Calculated properties

cubic strontium stannate, at p = 16 GPa by DFT (LDA) -> electron band mass 0.25 m_0
NiMnP₂S₆ in C2 by PBE0 -> calculated band gap 2.66 eV